Within r2SCAN, Tl2Ti2O7 in C2/m, no. 12 is found to have an E(VB) − E(VB−1) of 0.17 eV.
Within r2SCAN, MoRh2Pd in Pmmn is found to have an imaginary dielectric function ε_2 (interband only) at 3 eV of 32 and an imaginary dielectric function ε_2 (interband only) at 5 eV of 7.9.
Cs2TlGaF6 in Fm-3m, no. 225 was studied in HSE06, where its theoretical band gap equals 6.2 eV.
YPtAg in Cmcm, no. 63 was studied in r2SCAN, where its elastic modulus c11 equals 159 GPa, its elastic modulus c12 equals 100 GPa, its elastic modulus c13 equals 98.0 GPa, its elastic modulus c22 equals 135 GPa, its elastic modulus c23 equals 78.3 GPa and its elastic modulus c33 equals 157 GPa.
HfCo4As2 in P42/mnm, no. 136 was studied in r2SCAN, where its DOS at the Fermi level equals 0.34 per eV per atom.
Ca2Zn2Ga3 in C2/m was studied in r2SCAN, where its real part of the dielectric function at 633 nm equals -5.3 and its imaginary part of the dielectric function at 633 nm equals 24.
Within r2SCAN, Cs2TcOF5 in I4mm, no. 107 is found to have a μ_0M of 0.12 T.
Within r2SCAN+rVV10, K3Na2SnBi3 in Ibca is found to have a m_e* along c of 0.083 m_0, an electron effective mass along the a axis of 0.087 m_0 and an electron effective mass along b of 0.16 m_0.
Zr5Mn4Ni in P4/mmm, no. 123 was studied in r2SCAN, where its optical reflectivity R at 450 nm equals 52 %, its optical reflectivity R at 550 nm equals 59 %, its optical reflectivity R at 633 nm equals 61 % and its optical reflectivity R at 650 nm equals 61 %.
Within r2SCAN+rVV10, K3GdI6 in C2, no. 5 is found to have an electron effective mass m_n* (density of states) of 26 m_0, an electron effective density of states (Nc) at 300 K of 3.3e+21 per cm³, an energy of the next same-spin conduction band above the lowest conduction band of 0.04 eV, an opposite-spin CB edge relative to the overall CB minimum of 0.89 eV, an effective mass (holes) of 2.5 m_0 and a hole density-of-states effective mass of 2.1 m_0.
Within r2SCAN, RbPdF4 in C2/c is found to have an average electron effective mass of 2.40 m_0.
Within r2SCAN, RhPt2 in Immm, no. 71 is found to have a smallest platinum–platinum separation d_min of 2.73 Å and a smallest rhodium–rhodium separation d_min of 2.76 Å.